Calculated properties

Sn2SeS (Pmn2_1, orthorhombic) was studied in r²SCAN and r²SCAN+rVV10, where its refractive index for light polarized along the a axis equals 3.855, its refractive index n_b (E ∥ b) equals 3.680 and its index of refraction for c-polarized light equals 3.590.
Within r2SCAN meta-GGA, ZnTiN2 (P3m1, trigonal) is found to have an ordinary refractive index of 3.432 and an index of refraction for c-polarized light of 2.940.
GaSiPS (P3m1, trigonal) was studied in r²SCAN and r²SCAN+rVV10, where its ordinary refractive index equals 2.819 and its index of refraction for c-polarized light equals 2.331.
Within r²SCAN and r²SCAN+rVV10, CAs2O5 (P1) is found to have a refractive index for light polarized at θ = 61° from z and φ = 168° from x of 1.706, a refractive index for light polarized at θ = 56° from z and φ = −80° from x of 1.803 and a refractive index for light polarized at θ = 48° from z and φ = 48° from x of 1.918.
CuAuIn2S4 (Fmm2, orthorhombic) was studied in r2SCAN meta-GGA, where its refractive index for light polarized along the a axis equals 2.855, its refractive index n_b (E ∥ b) equals 2.594 and its index of refraction for c-polarized light equals 2.804.
Within r2SCAN meta-GGA, wurtzite-stannite Cu2CdSiS4 is found to have a refractive index for light polarized along the a axis of 2.569, a refractive index n_b (E ∥ b) of 2.579 and an index of refraction for c-polarized light of 2.638.
Ag2GaAlSe4 (I-4, tetragonal) was studied in r2SCAN meta-GGA, where its ordinary refractive index equals 2.636 and its index of refraction for c-polarized light equals 2.584.
Within r2SCAN meta-GGA, Zn5SeS4 (I-4m2, tetragonal) is found to have an ordinary refractive index of 2.369 and an index of refraction for c-polarized light of 2.369.
Within r2SCAN meta-GGA, Zn(IO3)(OH) (Cc, monoclinic) is found to have a refractive index for light polarized at θ = 22° from z and φ = 180° from x of 1.781, a refractive index n_b (E ∥ b) of 1.827 and a refractive index for light polarized at θ = 68° from z and φ = 0° from x of 1.872.
Within r2SCAN meta-GGA, MgHgCd2Se4 (I-42m, tetragonal) is found to have an ordinary refractive index of 2.545 and an index of refraction for c-polarized light of 2.556.
BaCu2SnSeS3 (P1, triclinic) was studied in r²SCAN and r²SCAN+rVV10, where its refractive index for light polarized at θ = 69° from z and φ = −80° from x equals 2.338, its refractive index for light polarized at θ = 64° from z and φ = 180° from x equals 2.702 and its refractive index for light polarized at θ = 34° from z and φ = 44° from x equals 2.890.
Within r²SCAN and r²SCAN+rVV10, MgHg2S3 (Imm2, orthorhombic) is found to have a refractive index for light polarized along the a axis of 2.609, a refractive index n_b (E ∥ b) of 2.535 and an index of refraction for c-polarized light of 2.520.
Within r2SCAN meta-GGA, InGa3O6 (Cm) is found to have a refractive index for light polarized at θ = 42° from z and φ = 180° from x of 1.939, a refractive index n_b (E ∥ b) of 1.978 and a refractive index for light polarized at θ = 48° from z and φ = 0° from x of 1.994.
Within r²SCAN and r²SCAN+rVV10, Mg4TeSe2S (P-4m2, tetragonal) is found to have an ordinary refractive index of 2.093 and an index of refraction for c-polarized light of 2.094.
HfP2S6 (R3, rhombohedral) was studied in r²SCAN and r²SCAN+rVV10, where its ordinary refractive index equals 2.564 and its index of refraction for c-polarized light equals 2.098.
NH4NaPO3F·H2O (Pc, monoclinic) was studied in r²SCAN and r²SCAN+rVV10, where its refractive index for light polarized at θ = 86° from z and φ = 0° from x equals 1.469, its refractive index n_b (E ∥ b) equals 1.471 and its refractive index for light polarized at θ = 4° from z and φ = 180° from x equals 1.497.